Computed values

PBE+D3 predicts that a sheet of SnSSe (P3m1) (3 monolayers) has a cleaving energy of 0.32 J m-2.

DFT (r2SCAN) gives the indium aluminum nitride InAlN2 (Cm) an atomic volume of 12.8 Å^3/atom.

DFT (r2SCAN) gives a sheet of indium gallium sulfide InGaS2 (P6_3mc) (2 monolayers) (remark: doubtful) an ionization energy of 5.93 eV.

MACE-MPA-0 (machine-learned potential) gives the (110) surface of ZrAlC2 (P4/mmm) (11.4 Å film) a surface energy σ of 1.22 J m-2.

DFT-PBEsol gives Cl substituting for Te (next to 3 Mg and 1 Zn) in MgZnTe2 (P3m1) (1 in 18) (remark: doubtful) an energy of substitution of -0.13 eV.

HSE06+D3(BJ) gives PbSi2N4 (I-42d) (remark: doubtful) a calculated largest gap near EF of 2.022 eV.

DFT-PBEsol predicts that the Ce-Cu-Zn compound Ce2Cu3Zn (Cm) has an average DOS within approximately ±0.2 eV of the Fermi level of 1.394 states/eV per atom.

DFT (r2SCAN) gives the (10-10) surface of RuNi (R-3m) (3.7 Å film) a work function φ of 4.71 eV.

PBE+D3(BJ) gives a Pb dopant on a Sb site (Pb_Sb) (next to 2 S, 1 Se and 3 Te) in Sb2SeSTe (P2/m) (on 1 of 16 sublattice sites) (remark: doubtful) an energy of substitution of -0.36 eV.

DFT-PBEsol gives fcc nickel (remark: doubtful) an isotropically averaged Drude plasma energy of 7.200 eV. When Ni (Fm-3m) is measured, the plasma energy is 4.9 eV.

MACE-MPA-0 (machine-learned potential) predicts that a neutral missing As atom (V_As) in cubic aluminum arsenide (32-atom supercell, Al-rich conditions) has a formation energy E_f of 2.44 eV.

HSEsol predicts that the (11-20) surface plane of scandium copper aluminum oxide ScCu2AlO4 (P-3m1) (thickness t = 7.5 Å) has a calculated direct band gap of 3.101 eV.

DFT-PBEsol predicts that a (10-10) film of Al5GaN6 (about 9 Å thick ({11-20} on the underlying hexagonal axes)) has an a of 5.025 angstrom, a lattice parameter b of 5.410 angstrom, an average nearest-neighbor distance of 1.848 angstrom and a thickness between the outermost atoms of 7.917 angstrom.

DFT-PBE gives a (100) film of manganese iron boride MnFeB2 (ca. 7 Å thick, in the ordered crystal's own setting, outermost Fe sites occupied by V) an average DOS within approximately ±0.2 eV of the Fermi level of 0.597 states/eV per atom, a spin polarisation of the electronic states near the Fermi level of 8.04 % and a maximum atom-resolved spin moment of 3.126 Bohr magnetons.

DFT-PBEsol gives the Cu-Al compound Cu3Al2 (C2/m) an atomic volume of 12.7 Å^3/atom.

DFT (r2SCAN) predicts that zircon-type lutetium phosphate(110) surface (I4_1/amd) (thickness t = 7.2 Å) has an ionization energy of 7.79 eV.

DFT-PBEsol predicts that a neutral Sn vacancy (site 1 of 2) in SnC (P63mc) (32-atom cell, C-rich) has a formation energy E_f of 7.77 eV.

DFT-PBEsol predicts that trinickel silicide(111) surface (Pm-3m) (thickness t = 10.0 Å) has an average DOS within approximately ±0.2 eV of the Fermi level of 0.939 states/eV per atom.

PBE+D3(BJ) predicts that a sheet of 3R-niobium diselenide (2 monolayers) has an average DOS within approximately ±0.2 eV of the Fermi level of 0.874 states/eV per atom.

DFT-PBE predicts that Si3CGe2(11-20) surface (P3m1) (thickness t = 3.6 Å) has an E_vac − E_CBM of 4.34 eV.

DFT-PBEsol gives a Pb dopant on a Sc site (Pb_Sc) (site 2 of 3) in yttrium scandium indium nitride Y3Sc3InN7 (R3m) (on 1 of 9 sublattice sites) a calculated largest gap near EF of 0.556 eV and a calculated energy gap between occupied and unoccupied states of 0.000 eV.

DFT (LDA) predicts that SiGe4C7 (Cm) has an average DOS within approximately ±0.4 eV of the Fermi level of 0.147 states/eV per atom.

DFT-PBE predicts that the Cu-Ag-In-Sn compound Cu2Ag2In3Sn (Pmm2) has a mean Ag–neighbor distance (9 nearest neighbors) of 2.881 angstrom.

rigid-ion Morse (force field) gives Sc2TiSiO7(010) surface (Cm) (thickness t = 8.6 Å) a surface energy σ of 1.52 J m-2.

DFT-PBEsol predicts that the (100) surface of Pt2GeSi (Pmn21) (7.3 Å film) has an average nearest-neighbor distance of 2.403 angstrom, a vertical distance between the film's topmost and bottommost nuclei of 5.803 angstrom and a minimum interatomic distance of 2.341 angstrom.

DFT-PBEsol predicts that Sn2SeTe(11-20) surface (R-3m) (thickness t = 4.3 Å) has a surface energy σ of 0.26 J m-2.

DFT-PBEsol predicts that a sheet of Ga6Se3TeS2 has an average nearest-neighbor distance of 2.431 angstrom, a thickness between the outermost atoms of 5.028 angstrom, an a of 6.482 angstrom and a mean Te–neighbor distance (3 nearest neighbors) of 2.647 angstrom.

WC predicts that a neutral Se vacancy (site 2 of 3) in Al2Se3 (Cc) (30-atom cell) has a calculated largest gap near EF of 1.471 eV and a calculated energy gap between occupied and unoccupied states of 1.471 eV. In the lab, undoped Al2Se3 (α, monoclinic, Cc) shows a band gap of 3.1 eV.

PET-OMAD-S (machine-learned potential) predicts that the lithium copper silver sulfide Li4CuAg3S4 (I-42m) has a formation enthalpy of -0.69 eV/atom.

WC gives a S dopant on a N site (S_N) (site 3 of 4) in alpha-silicon nitride (on 1 of 16 sublattice sites) a net magnetic moment of the simulation cell (spin only) of 1 Bohr magnetons and a maximum atom-resolved spin moment of 0.375 Bohr magnetons.

hybrid DFT (HSE06) predicts that the (100) surface of Ga3As2Sb (I-4m2) (8.4 Å film) has a calculated direct band gap of 1.350 eV.

DFT-PBEsol gives a neutral Ti-on-Pd antisite (next to 2 Pd, 8 Si and 4 W) in TiWPd2Si4 (P4/mmm) (32-atom cell, from the pure elements) a formation energy E_f of 0.78 eV.